DFT results

ZrO$_{2}$, polar orthorhombic Pca21 structure, O sublattice 3.12% vacant with no charge compensation ((001) film at -2% biaxial strain (Zr$_{32}$O$_{62}$ cell), uniform switching through the Pbcm phase, oxygen moving across the cation layers) was studied in r2SCAN+rVV10, where its volume per cation at the transition state equals 32.32 Å3 and its calculated E$_{g}$ (at the transition state) equals 1.9 eV.